Simulation summary

hydroxylated α-cristobalite SiO<sub>2</sub>(101) (single silanols, 4.9 OH/nm²), band of the antisymmetric Si-O stretch of OH bonded to Si (one mode per cell) at the reacting site before the step Si-O-H* + HfCl4 → Si-O-HfCl3* + HCl (earlier: SiCl4 binds at O-H and loses Cl as HCl, then H2O replaces the grafted group's Cl with OH, releasing HCl (three times)), computational cell 1.6 nm² in area by r2SCAN+rVV10 (remark: not checked against measurements) → absolute IR intensity A per cell (E-field perpendicular to the surface) 32 km/mol